Simulation summary

At the PBE0 level, orthorhombic AgC<sub>6</sub>F<sub>5</sub> (Cmcm, orthorhombic) (sheared by +3.38% between the [001] and [100] axes) shows a theoretical min. direct gap of 5.425 eV.
At the PBEsol level, monoclinic CuNi<sub>2</sub>Se<sub>6</sub> (C2/m, monoclinic) (under uniaxial strain of +2% in the [010] direction) shows a cell length b of 3.638 Å.
According to PBEsol, tetragonal Ni<sub>2</sub>Ca<sub>2</sub>O<sub>5</sub> (P4/mmm, tetragonal) (+3.6% (110) biaxial strain) has a V/N of 11.5 A^3/atom.
According to HSE06, triclinic V<sub>2</sub>CuO<sub>6</sub> (P-1, triclinic) (under uniaxial strain of -1% in the [001] direction) has a V/N of 13.0 A^3/atom.